Calculated properties

Compound  Space group  Theory  Remark  Elastic constant C44 [GPa]  Polycrystalline Poisson's ratio ν (Hill average)  Longitudinal sound speed in the polycrystalline material [km/s]  Polycrystalline shear wave velocity [km/s]  θ_D from the mean sound velocity [K]
HgZnSeTe  R3m  DFT-LDA  doubtful  16.85  0.358  3.262  1.535  170.1